Calculated properties

## Ga3LiAs2Te2 (space group P-4m2)
PET-OMat-S (machine-learned potential) results
bulk modulus: 39 GPa

## Ca-Rh compound Ca2Rh (space group Fm-3m)
r²SCAN results
bulk modulus: 43 GPa

## zirconium tantalum boride ZrTa3B4 (space group Pmm2)
PET-OMat-S (machine-learned potential) results
bulk modulus: 247 GPa

## Mo3Nb3Ge2Si (space group P-62m)
GGA-PBEsol results
bulk modulus: 225 GPa